DFT results

Formula, Space group, System, Functional, Remark, Result
BiS2Ti, P-6m2, on the lattice of TiBiSe2, LDA, without LO-TO splitting, top optical phonon 379 cm-1
CHfSbTa, P-6m2, -, PET-OMat-S (machine-learned potential), without LO-TO splitting, top optical phonon 584 cm-1
AsGaS4, I-4, at 4.5 GPa, PBEsol, -, lowest optical phonon at the zone centre (negative if imaginary) 90.10 cm⁻¹; mean electronic relative permittivity 8.384; long-wavelength refractive index (mean over directions) 2.896; birefringence (extraordinary less ordinary index) 0.150
O4SiW, I4_1md, -, r2SCAN, -, lowest optical phonon at the zone centre (negative if imaginary) 91.12 cm⁻¹